Computed values

1. orthorhombic Mo₂Ni₃Au₃ [Pmmn, no. 59], on the lattice of Mo2Pd3Au3: SOGGA11 DOS near EF (about ±0.4 eV) 1.225 states/eV per atom, spin polarization around the Fermi energy 3.42 %, largest single-site spin moment (m_max) 0.647 Bohr magnetons
2. trigonal TiCo₂Si₆ [P3̄m1, no. 164]: PBEsol E_form -0.5 eV per atom
3. La8AsP3Sb4 [I4/mmm]: PBEsol cell volume per atom 30 Å³ per atom
4. monoclinic CdHgZn₂Te₄ [Pm, no. 6]: TASK effective mass of electrons 0.11 m_e
5. monoclinic MnGeS₄ [C2/m, no. 12]: MS0 total magnetic moment per atom 0.5 μB per atom
6. triclinic Mo₂VTe₄ [P1̄, no. 2]: r²SCAN (remark: doubtful) total magnetic moment per atom 0.0 μB per atom
7. orthorhombic WMoCo [Imm2, no. 44]: r²SCAN wavenumber of the lowest-lying optical phonon at the Brillouin zone centre (negative if imaginary) 38.08 1/cm
8. KScSeTe [R3m]: r²SCAN E_form -1.7 eV per atom
9. monoclinic Ta₄SeS₁₁ [Pm, no. 6], +1% biaxial strain in the (010) plane: rev-vdW-DF2 DOS near EF (about ±0.4 eV) 0.194 states/eV per atom, E_strained − E_unstrained 1.313 meV/atom, ⟨σ∥⟩ (tension positive) 1.126 GPa
10. monoclinic Ba₂MgHgO₄ [P2/m, no. 10]: PBEsol E_form -1.9 eV per atom
11. Ga6TeSe2S3 [P3m1], +1% uniaxial strain along [1-100]: r2SCAN+D3(BJ) E_strained − E_unstrained 0.653 meV/atom, stress along the uniaxial loading direction (positive for tension) 1.016 GPa
12. tetragonal AgCdPS₄ [I4̄, no. 82], on the lattice of NaCdPS4: PBEsol effective mass of electrons 0.22 m_e
13. orthorhombic Ta₂Mo₅Co [Pmmm, no. 47]: HISS total magnetic moment per atom 0.2 μB per atom
14. V3Mn4Si [R-3m]: PBEsol DOS near EF (about ±0.2 eV) 0.599 states/eV per atom, spin polarization around the Fermi energy -41.36 %, largest single-site spin moment (m_max) 0.522 Bohr magnetons
15. orthorhombic CoFeBi₂O₈ [Cmmm, no. 65]: PBEsol cell volume per atom 12 Å³ per atom
16. orthorhombic Ti₃N₄ (titanium(IV) nitride) [Pnma, no. 62]: r²SCAN E_form -1.6 eV per atom